## amorphous oxide with a metal composition of In:Ga:Zn = 5:1:6, In atom (with a share of the trapped electrons; neighbours O at 2.18, 2.19 and 2.21 Å; nearest metal Zn at 2.62 Å; 5.62 Å from the defect) at interstitial H (charge -1; as a hydroxyl; nearest metals Zn at 2.3 Å, Zn at 2.3 Å, Zn at 2.5 Å, In at 2.6 Å and Ga at 2.7 Å)
DFT (r2SCAN) results
remark: not checked against measurements; a learned potential made the glass; it may ionize in a larger cell; metals trap two of the electrons, and in HSE06 such forms are almost never as stable as charge +1; includes a lasting rearrangement of the glass; without the cell's charged background, about 0.2 eV higher per unit of positive charge; with the core hole its sign may differ
initial-state In 1s binding-energy shift (relative to its element's mean in the defect-free film): 0.21 eV
initial-state In 1s binding-energy shift (relative to the same atom without the defect): 0.19 eV

## ZnO, oxygen-site nitrogen neighboring zinc-site copper (NO–CuZn), charge +2, spin 1, about Cs symmetry, nucleus: O with 4 Zn at 1.94 to 1.97 Å, 2.89 Å from the atom with the most spin, mean of 2 alike
PBEsol on HSE06 geometries results
isotropic ¹⁷O hyperfine coupling a: -5.13 MHz
axial ¹⁷O hyperfine coupling b (A∥ = a + 2b): -1.67 MHz
quadrupole coupling eQVzz/h of ¹⁷O: 0.58 MHz
net spin on the atom (in its Voronoi cell): 0.021 electrons

## Rh (Fm-3m), Sc on Rh's site
RPBE results
remark: the same calculation in PBEsol missed its lab check
relaxation volume: 4.5 Å³
slope of the formation energy with tensile biaxial strain in the (111) plane: -100 meV/%
slope of the formation energy with tensile strain under uniaxial stress along [100]: -27 meV/%

## amorphous oxide with a metal composition of In:Ga:Zn = 3:1:2, O atom (neighbours Zn at 1.99 Å (which has 4 O), Zn at 2.01 Å (5 O), In at 2.08 Å (6 O), Zn at 2.10 Å (5 O); H at 2.04 Å; 2.04 Å from the defect) at interstitial H (charge 0; as H on metal; nearest metals Zn at 1.7 Å, Zn at 1.9 Å, Zn at 2.7 Å, In at 3.0 Å and Zn at 3.1 Å)
DFT (r2SCAN) results
remark: a learned potential made the glass; the structure isn't a minimum in HSE06; this form is never the stable one in HSE06
net s spin on the atom (in its PAW sphere): 0.009 electrons
net p spin on the atom (in its PAW sphere): 0.100 electrons

## o-Hf0.5Zr0.5O2(100) on a-SiO2, Zr atom (bonded to 6 O at 2.04 to 2.25 Å; 2.3 Å from the defect's centre; 1.0 Å into the orthorhombic Hf0.5Zr0.5O2 from the interface) at an O vacancy (charge -1; spin moment 1 μB; 0.3 Å into the orthorhombic Hf0.5Zr0.5O2 from the interface) in a stack
PBEsol ΔSCF on HSE06 geometries results
remark: atoms' shifts narrowly missed their lab check; one small model of the interface; the alloy is an ordered stand-in; the mean of any spin-split line; includes a move of the unpaired electrons, which photoemission may not show
core-level Zr 3d binding-energy shift (relative to the same atom without the defect): -1.51 eV

## α-AlF3(01-12) with a single AlF3 ad-unit, reaction AlI* + F* + HI(g) → AlI2* + HF(g) at the added Al atom (originally bonded to 5 F), 1.92 nm² cell
r2SCAN+rVV10 results
remark: not checked against measurements; a state may be metastable
reaction energy of the ligand's uptake: 0.63 eV

## a-SiO2 with a surface OH coverage of 4.1 per nm², reaction [C4H9O3P]H* + HfCl4 → [C4H9O3P]HfCl3* + HCl at a full inhibitor layer of butylphosphonic acid (bound by BuPO3H2 + OH* → PC4H10O3* + H2O; 3.4 per nm²), 1.45 nm² cell
optB88-vdW//r2SCAN+rVV10 results
remark: not checked against measurements; a chelated product may be lower; one patch of a glass that a learned potential made; the slab has a lower form
reaction energy (from the separated reactants to the adsorbed products): -1.26 eV

## gas-phase dissociative electron attachment e⁻ + SnH(OMe) → SnH⁻ + OCH3
ωB97M-V//ωB97X-D3(BJ) results
remark: not checked against measurements
thermochemical threshold energy at 0 K: 2.13 eV

## surface reaction Ti(NH2)Cl_ads → Ti(NH2)_ads + Cl_ads on TiN(100), N/Ti termination
r2SCAN+rVV10//rev-vdW-DF2 results
remark: the same calculation in rev-vdW-DF2 missed its lab check
activation barrier from the adsorbed reactant: 1.72 eV

## Ti in place of one Ni atom 1.6 Å below the Ni/Si-terminated NiSi(010) surface, axes b < a < c
rev-vdW-DF2 results
remark: a host atom moved far off its site
height of Ti above the clean surface's top atoms: -1.04 Å
displacement of Ti from the lattice site: 0.64 Å
distance from Ti to the nearest Si: 2.52 Å
distance from Ti to the nearest Ni: 2.61 Å
Bader charge of Ti: 1.15 e
largest displacement of a host atom: 1.21 Å

## H/Ge(100)-(2×1) at one H per dimer atom, reaction Ge-H* + BuSH → Ge-SBu* + H2 (BuSH = butanethiol), 1.28 nm² cell, gas at 10 Pa
transition-state theory on HSE06-D3(BJ)//r2SCAN+rVV10 results
remark: r2SCAN+rVV10 missed its lab check on sticking probabilities
Arrhenius activation energy of the reaction from the adsorbed state (250 °C): 1.70 eV
log10 of the rate constant of the reaction from the adsorbed state in s⁻¹ (250 °C): -4.2
log10 of the reverse rate constant in s⁻¹ (250 °C): -9.1
log10 of the reaction probability per collision (250 °C): -16.8

## thermal ALD of RuSi on Ru/Si-terminated CsCl-type RuSi(110) from Ru(CO)5, then SiH4, doses: 10 Pa for 2 s then 100 Pa for 10 s, with 5 s purges
a mean-field microkinetic model on optB88-vdW//rev-vdW-DF2 (worse than guessing on published processes) results
remark: this model missed its lab check; growth from the precursor alone may be false; the model has no sink for the precursor's carbon, so any that stays limits growth; unlimited, CVD-like growth from an endless supply of gas, off the film's composition
net Ru growth per cycle (300 °C): 31000 atoms/nm²
net Si growth per cycle (300 °C): 47000 atoms/nm²

## MFM capacitor at 0 V (ferroelectric: tetragonal P4mm KNbO3 (001), both electrodes: Pt (001)), 17 cation planes thick, ending in NbO2, fcc Pt strained to fit the film, abrupt single-domain model
r2SCAN+rVV10 results
remark: not checked against measurements; carriers spilled into the film in r2SCAN+rVV10, so barriers and fields reflect a pinned band edge, not the interface
out-of-plane polarization in the film's middle as a share of the bulk's: 80 %

## surface decomposition of Al(C2H5)3I* to Al(C2H5)3* + I* on the Al termination of θ-CuAl2(001)
harmonic transition-state theory on r2SCAN+rVV10//rev-vdW-DF2 results
remark: the same calculation in rev-vdW-DF2 missed its lab check on barriers; only an estimate, as no saddle converged
log10 of the forward rate constant in s⁻¹ (200 °C): 6.7
log10 of the forward rate constant in s⁻¹ (300 °C): 7.8
log10 of the forward rate constant in s⁻¹ (400 °C): 8.5
log10 of the backward rate constant in s⁻¹ (300 °C, per site at unit coverages): 5.2

## amorphous InGaZnO4 with a low mass density of 5.53 g cm⁻³, In atom (neighbours O at 2.08, 2.13 and 2.26 Å; H at 1.69 Å; nearest metal Ga at 3.37 Å; 1.69 Å from the defect) at an O vacancy holding one H (charge -1; as H on metal; the missing O was bonded to 2 In and 1 Zn; nearest metals Zn at 1.7 Å, In at 1.7 Å, In at 2.3 Å, Zn at 3.2 Å and In at 3.3 Å)
HSE06 on r2SCAN geometries results
remark: such values missed their lab check, which had only other elements; a learned potential made the glass; metals trap two of the electrons, and in HSE06 such forms are almost never as stable as charge +1
quadrupole coupling C_Q of ¹¹⁵In: -623 MHz
field-gradient asymmetry η: 0.54

## ZnTe, zinc-site magnesium (MgZn)
DD-RSH-CAM results
only stable charge: 0.00 e

## H absorbed interstitially just under the (111) surface of Al, 2.0 H atoms/nm², most stable site up to 2.15 Å deep
BEEF-vdW on rescaled rev-vdW-DF2 geometries results
remark: the same calculation in rev-vdW-DF2 missed its lab check on pure metals
absorption energy (H taken from gaseous ½ H2, negative if exothermic): 0.84 eV
energy relative to H on the surface: 0.49 eV

## CF2 on the 0.25 ML fcc-O (2×2) precovered Ir(111) surface, coverage 0.98 per nm², reacted: split into CF (on Ir and O) and F (on Ir), 1 C-F bond opened
rev-vdW-DF2 results
remark: not checked against measurements; other products may be lower
reactive adsorption energy from the gas (negative if exothermic): -3.32 eV

## B1 MgO, (111) film at 0% biaxial strain, space group Fm-3m, pseudocubic axes a ≤ b ≤ c, single domain at 0 K and fixed strain
DFT (LDA) results
remark: not checked against measurements; r2SCAN+rVV10 misses the rise in permittivity seen in real (Be,Mg)O films
mean static permittivity: 9.42
static permittivity normal to the film: 9.42
static permittivity along a: 9.42
static permittivity along b: 9.42
static permittivity along c: 9.42

## gas-phase dissociation WCpH → WH + Cp
r2SCAN-D4//ωB97X-D3(BJ) results
remark: not checked against measurements
bond dissociation energy at 0 K: 3.86 eV

## F on O's site in amorphous In-Zn oxide (In:Zn = 1:5), at an O site originally bonded to Zn at 1.94 Å, In at 2.09 Å, In at 2.25 Å, Fermi level at the conduction band minimum, against ½F2 and ½O2
DD-PBE0 results
remark: a learned potential made the glass; not checked against measurements; one site in one model; may include the glass's own relaxation
formation energy (charge +1): -1.17 eV

## potassium–lutetium neutral-atom pair in isolation, lowest electronic state found
scalar-relativistic r2SCAN results
energy of the next electron configuration found above the lowest (2.2 Å apart): 0.49 eV
energy of the next electron configuration found above the lowest (2.4 Å apart): 0.54 eV
energy of the next electron configuration found above the lowest (2.6 Å apart): 0.51 eV
energy of the next electron configuration found above the lowest (2.8 Å apart): 0.42 eV
energy of the next electron configuration found above the lowest (3 Å apart): 0.27 eV
energy of the next electron configuration found above the lowest (3.25 Å apart): 0.03 eV

## RP Ca3Hf2O7, (001) film at +2% biaxial strain, space group Cmc21, the ideal Ruddlesden-Popper cell's axes a ≤ b
DFT (PBEsol) results
remark: the same calculation in r2SCAN+rVV10 missed its lab check; r2SCAN+rVV10 missed a lab check of how strain shifts anatase's soft mode
soft-mode frequency along a: 148 cm-1
soft-mode frequency along b: 148 cm-1
soft-mode frequency along c: 118 cm-1
soft-mode share of the ionic permittivity along a: 0.11
soft-mode share of the ionic permittivity along b: 0.11
soft-mode share of the ionic permittivity along c: 0.15

## orthorhombic Sc3As2 (Pnma), r2SCAN structure, axes b < a < c
hybrid DFT (HSE06) results
mean Fermi velocity: 2.84 ×10⁵ m/s

## Ir-on-Al point defect in the 52.2° asymmetric (3 -4 0)//(2 -11 10) Σ75 grain boundary of IrAl (CsCl structure), lowest arrangement found, 2.98 antisite atoms per nm²
PBEsol + Landauer transport results
remark: the same calculation in r2SCAN missed its lab check on pure metals' clean boundaries; includes any change in the boundary's own structure; may not be converged
specific resistance added to the clean boundary's: -1.01 fΩ m²

## gaseous GaCl2(NHtBu)
PBE0-D3(BJ) results
Ga-Cl distance (centre to ligand): 2.121 Å
Ga-N distance (centre to ligand): 1.784 Å
intrinsic atomic orbital charge on the central Ga: 0.86 e
Bader charge on the central Ga: 1.63 e

## zero-bias junction of FE Hf0.5Zr0.5O2(001) (Pca2_1) with O-terminated IrO2(100) on both sides, 8 cation planes thick, ordered alloy, rutile IrO2 strained to fit the film, abrupt single-domain model, polarization counted from cubic fluorite, polarized from bottom to top, with one O moved from the film's outermost layer into the electrode at the bottom interface, one per 79 Å², neutral cell
LDA on r2SCAN+rVV10 geometries results
remark: not checked against measurements; the defect is spread over several sites; an unfinished lab check has two electrodes in the wrong order; the film became distorted at an interface
energy to move that O into the electrode: 5.55 eV

## gas-phase reaction TeH(NHtBu) → TeH(NH2) + Me2C=CH2
ωB97M-V//PBE0-D3(BJ) results
remark: not checked against measurements
reaction enthalpy at 298 K: 70.0 kJ/mol
Gibbs energy of reaction at 298 K and 1 bar: 18 kJ/mol
Gibbs energy of reaction at 500 K and 1 bar: -17 kJ/mol
Gibbs energy of reaction at 700 K and 1 bar: -52 kJ/mol

## otherwise H-covered Si(001)-2×1, strained by −1.5% in its plane, reaction Cl* + H* → HCl(g) (recombinative desorption) at the two atoms of one dimer (Si-Cl and Si-H), 2.29 nm² cell
rev-vdW-DF2//r2SCAN+rVV10 results
remark: not checked against measurements
reaction energy (to the separated products): 2.81 eV
reaction energy (to the adsorbed products, before desorption): 2.54 eV
desorption energy of the gaseous product: 0.27 eV

## SiH4 on an initially clean (100) surface of TaC, coverage 0.78 per nm², intact
RPBE results
remark: the same calculation in r2SCAN+rVV10 missed its lab check
adsorption energy (negative if bound): -0.25 eV

## SiO2/Si(110) (model 2), O atom (bonded to 1 H at 0.96 Å and 1 Si at 1.60 Å with an angle of 127°; 3.5 Å into the amorphous SiO2 from the interface) in a stack
hybrid DFT (HSE06) results
remark: one small model of the interface
intrinsic-atomic-orbital (IAO) charge of O (ground state): -0.85 e

## a-HfO2 with a surface OH coverage of 6.7 per nm², bis(ethylcyclopentadienyl)ruthenium adsorbed on a full inhibitor layer of aniline (bound by aniline + OH* → C6H6N* + H2O; 4.2 per nm²), 1.19 nm² cell
rev-vdW-DF2//r2SCAN+rVV10 results
remark: not checked against measurements; one patch of a glass that a learned potential made
molecular adsorption energy (negative if bound): -0.68 eV